At the band alignment (HSE06, as a correction to r²SCAN+rVV10) level, the (213̄4) face of Sr₃MoO₆ (space group R3̄, #148) (remark: about 0.5 eV more on a face of like energy) shows a conduction-band discontinuity with respect to CdTe (HSE06 hybrid functional, lowest-energy surface) of 2.37 eV.
At the band alignment (HSE06, as a correction to r²SCAN+rVV10) level, the (0001) face of 2H-CdI₂ (against: CdTe) shows a conduction-band discontinuity with respect to CdTe (HSE06 hybrid functional, lowest-energy surface) of 0.55 eV, a hybrid-functional (HSE06) hole barrier ΔEv from CdTe for the most stable surface of 1.16 eV and a HSE06 limiting barrier height for carriers from CdTe of 0.55 eV.